Within r2SCAN, Li2GeO3 (Cmc21) is found to have a static dielectric constant of 6. When Li2GeO3 (Cmc21) is measured, the static permittivity is 9.5 (single crystal, SAW substrate). Within B3LYP, chalcopyrite zinc germanium phosphide is found to have a static dielectric constant of 12. Measurements on ZnGeP2 (I-42d) find a static permittivity of 11.48 (chalcopyrite). rock salt lead selenide was studied in revPBE+D3, where its static dielectric constant equals 118. Experimentally, PbSe (Fm-3m) has a static permittivity of 206 (NaCl type, 300 K).